DFT-r2SCAN predicts that In5GaSb6 (C222, no. 21) (remark: doubtful: the gap is so narrow that the bands may be crossed or inverted) has a theoretical direct gap E_g,dir of 0.026 eV.